Computed values

We ran RPA@r²SCAN on TiRh2Ni (P4/mmm) and found that its energy of formation is -0.6 eV per atom. When Ta2O5 (Cmmm) (+3.6% biaxial strain in the (100) plane) is calculated with vdW-DF-cx, the calculated band gap is 1.9 eV. Measurements on unstrained Ta2O5 (phase not stated) find a band gap of 4.2 eV (300 K). When ordered Ga₀.₄Al₀.₂In₀.₄Sb (No. 160) is calculated with HISS, the volume is 31 Å³ per atom. When HRhS₂ (No. 31) is calculated with rVV10, the volume is 16 Å³ per atom. We ran PET-OMat-S (machine-learned potential) on the sodium gold sulfide Na₃AuS₂ (No. 167) and found that its energy of formation is -0.9 eV per atom. We ran DFT (PBEsol) on intermetallic Sr₈IrRu₃ (No. 221) and found that its transverse speed of sound in a polycrystal is 1.702 km/s and its elastic Debye temperature is 182.2 K. We ran r2SCAN meta-GGA on the strontium yttrium scandium oxide Sr₄YSc₇O₁₆ (No. 6) (under 4 GPa) and found that its volume is 12 Å³ per atom. When GaAlS₂Se (No. 8) is calculated with SCAN+rVV10, the volume is 23 Å³ per atom. When LiHF2 (R-3m) is calculated with DFT (PBEsol), the volume is 8 Å³ per atom. When intermetallic Ca₂Co₃Au (No. 166) is calculated with TM, the density of states within about 0.2 eV of the Fermi level is 0.693 states/eV per atom, the spin polarisation near the Fermi level is -53.87 % and the largest spin moment on one atom is 1.478 μB. When intermetallic SrAuGa₃ (No. 107) is calculated with DFT (PBEsol), the energy of formation is -0.6 eV per atom. When the gold silicide Au₂Si (No. 225) is calculated with TM, the energy of formation is 0.1 eV per atom. When intermetallic Mg₄YSc₃Ir₂ (No. 38) is calculated with vdW-DF-cx, the volume is 21 Å³ per atom. When Ti2MoGa2 (C2/m) is calculated with PET-MAD-S 1.6 (machine-learned potential), the lowest optical phonon at the zone centre (negative if imaginary) is 114.2 cm⁻¹. We ran DFT (PBEsol) on Cs2PoBr2Cl4 (I4/mmm) and found that its static permittivity is 8. We ran r2SCAN meta-GGA on CoNiCuAl2 (P3m1) and found that its lattice constant a is 3.926 Å, its lattice constant c is 4.852 Å, its density is 6.028 g/cm³, its mean distance to the nearest neighbour is 2.378 Å, its shortest distance from Ni to its first shell of neighbours is 2.321 Å and its longest distance from Ni to its first shell of neighbours is 2.621 Å.